DFT-r2SCAN run on LiLaTe₂ (space group R3̄m, rhombohedral) finished: volume = 32.0 Å³/atom
DFT-PBEsol run on TiMn7Ge4 (space group C2/m) finished: volume = 12.4 Å³/atom